Calculated properties

W3MoS6Se2 (space group P-6m2) by DFT-LDA => calculated E_gap (HOMO-LUMO) 0.148 eV, calculated maximum bandgap in the neighbourhood of the Fermi energy 0.230 eV